* InSiTe₃ in C2/m, no. 12: rev-vdW-DF2 density 5.51 g/cm³
* KTeO₂F in Cc, no. 9: r²SCAN density 3.87 g/cm³, cohesive energy 3.66 eV/atom
* PdBeSi in F-43m, no. 216: r²SCAN density 5.61 g/cm³, cohesive energy 4.39 eV/atom, states at Fermi level 0.354 per eV per atom
* PdSnPo in P213: GGA-PBEsol density 9.90 g/cm³, states at Fermi level 0.33 per eV per atom
* LuMgCo₂B₈ in Amm2, no. 38: r²SCAN density 6.37 g/cm³, energy above competing phases 18 meV/atom, cohesive energy 5.84 eV/atom, states at Fermi level 0.24 per eV per atom
* Zr₂Nb₃Mo in R-3m, no. 166: r²SCAN density 7.84 g/cm³, energy above competing phases 33 meV/atom, cohesive energy 6.07 eV/atom, states at Fermi level 1.46 per eV per atom
* LaTcSi in P4/nmm: GGA-PBEsol density 6.91 g/cm³, states at Fermi level 0.66 per eV per atom
* calcium chloride in Pca2₁, no. 29: r2SCAN+rVV10 density 2.48 g/cm³, cohesive energy 4.42 eV/atom [measured: CaCl2 (Pnnm): density 2.16 g/cm³ (298 K), cohesive energy 290.8 kcal/mol (standard atomization enthalpy)]
* MgTi₂NH in P3m1, no. 156: r²SCAN density 3.47 g/cm³, cohesive energy 4.49 eV/atom, states at Fermi level 0.22 per eV per atom
* LuRu3H8 in Pm-3m: r²SCAN density 9.21 g/cm³, cohesive energy 3.64 eV/atom, states at Fermi level 0.376 per eV per atom
* Na₂BaMgV₂O₈ in P-3, no. 147: r²SCAN density 3.90 g/cm³, energy above competing phases -33 meV/atom, cohesive energy 5.50 eV/atom
* Sr₂UN₃Cl in P6₃/mmc, no. 194: r²SCAN density 5.79 g/cm³, energy above competing phases -72 meV/atom, cohesive energy 5.28 eV/atom
* K2PdH3 in P4/mmm: r2SCAN+rVV10 density 2.49 g/cm³, energy above competing phases 35 meV/atom, cohesive energy 2.51 eV/atom
* LiPt₂Bi₃ in R3m, no. 160: r²SCAN density 11.85 g/cm³, energy above competing phases 29 meV/atom, cohesive energy 3.65 eV/atom, states at Fermi level 0.46 per eV per atom
* KRu₂Ge₂ in Fddd, no. 70: r²SCAN density 6.09 g/cm³, energy above competing phases 84 meV/atom, cohesive energy 4.38 eV/atom, states at Fermi level 0.45 per eV per atom
* Mg₂Zn₂Nb₂O₉ in P-3c1, no. 165: r2SCAN+rVV10 density 5.22 g/cm³, energy above competing phases 17 meV/atom, cohesive energy 5.74 eV/atom
* Sr₄Au₃ in I-43d, no. 220: r²SCAN density 7.03 g/cm³, cohesive energy 3.20 eV/atom, states at Fermi level 0.553 per eV per atom
* Ni2Si3 in P-3m1: r²SCAN density 5.39 g/cm³, energy above competing phases 205 meV/atom, cohesive energy 4.86 eV/atom, states at Fermi level 0.43 per eV per atom
* barium cyanamide in R3c, no. 161: r2SCAN+rVV10 density 3.80 g/cm³, cohesive energy 5.80 eV/atom [measured: BaCN2 (orthorhombic, Pn21a or Pnma): density 3.11 g/cm³ (single crystal, X-ray density, X-ray diffraction)]
* Tb3InSb4 in Pm-3m: r2SCAN+rVV10 density 7.52 g/cm³, energy above competing phases 118 meV/atom, states at Fermi level 0.28 per eV per atom
* TlCu₃Te₃ in Immm, no. 71: r2SCAN+rVV10 density 7.31 g/cm³, energy above competing phases 8 meV/atom, cohesive energy 3.32 eV/atom, states at Fermi level 0.33 per eV per atom
* Cs2Cu3Se3 in Cm: r2SCAN+rVV10 density 5.01 g/cm³, energy above competing phases 85 meV/atom, cohesive energy 3.40 eV/atom, states at Fermi level 0.27 per eV per atom
* Sn2SICl in Pnma: r²SCAN density 4.39 g/cm³, energy above competing phases 27 meV/atom, cohesive energy 3.08 eV/atom
* SrMgSi in Pnma, no. 62: r2SCAN+rVV10 density 3.08 g/cm³, energy above competing phases 9 meV/atom, cohesive energy 3.34 eV/atom
* HgPb₅Sn₂ in P4/mmm, no. 123: r²SCAN density 10.39 g/cm³, energy above competing phases 74 meV/atom, cohesive energy 2.56 eV/atom, states at Fermi level 0.55 per eV per atom
* Ti2B2N in P-6m2: r²SCAN density 4.89 g/cm³, energy above competing phases 66 meV/atom, cohesive energy 6.69 eV/atom, states at Fermi level 0.23 per eV per atom
* PNO₅ in Pnma, no. 62: r2SCAN+rVV10 density 2.45 g/cm³, cohesive energy 4.35 eV/atom
* K₂PdP₂ in Cmcm, no. 63: r2SCAN+rVV10 density 3.18 g/cm³, energy above competing phases -64 meV/atom, cohesive energy 3.30 eV/atom [measured: density 3.142 g/cm³ (K2PdAs2 type, X-ray)]
* CsLuMgS₃ in Cmcm, no. 63: r²SCAN density 4.28 g/cm³, energy above competing phases 19 meV/atom, cohesive energy 4.53 eV/atom
* Tl₃TaO₄ in P6₃, no. 173: r2SCAN+rVV10 density 8.74 g/cm³, energy above competing phases 83 meV/atom, cohesive energy 5.10 eV/atom
* monoclinic sodium azide: r²SCAN density 1.93 g/cm³, cohesive energy 3.99 eV/atom [measured: NaN3 (R-3m): density 1.8 g/cm³]
* K₂Pt₂B in Fd-3m, no. 227: GGA-PBEsol density 7.43 g/cm³, states at Fermi level 0.30 per eV per atom